Computed values

| Compound | Space group | Theory | Result |
|---|---|---|---|
| Ca4V2O9 | P21/c | r²SCAN | density 3.27 g/cm³; energy above competing phases 34 meV/atom; cohesive energy 5.94 eV/atom |
| aeschynite-type YFeWO6 | - | r²SCAN+U | density 6.75 g/cm³; energy above competing phases -20 meV/atom |
| Ni3SnBi | Pnma | r²SCAN+rVV10 | density 10.78 g/cm³; energy above competing phases 71 meV/atom; cohesive energy 4.20 eV/atom; states at Fermi level 0.56 per eV per atom |
| ordered Tl3CdBr1.5Cl3.5 | Cm | r²SCAN+rVV10 | density 6.08 g/cm³; energy above competing phases 40 meV/atom; cohesive energy 2.87 eV/atom |
| La2Nb2C3 | P2_1/m | r²SCAN | density 6.37 g/cm³; cohesive energy 6.62 eV/atom; states at Fermi level 0.506 per eV per atom |
| Zr2SiAs3 | P-4m2 | r²SCAN | density 6.49 g/cm³; energy above competing phases 33 meV/atom; cohesive energy 5.01 eV/atom; states at Fermi level 0.26 per eV per atom |
| Ca8Sn2Te9 | R-3m | r²SCAN | density 4.59 g/cm³; energy above competing phases 81 meV/atom; cohesive energy 3.86 eV/atom; states at Fermi level 0.03 per eV per atom |
| SrRh | I41/amd | r²SCAN | density 5.80 g/cm³; energy above competing phases 7 meV/atom; cohesive energy 3.84 eV/atom; states at Fermi level 0.53 per eV per atom |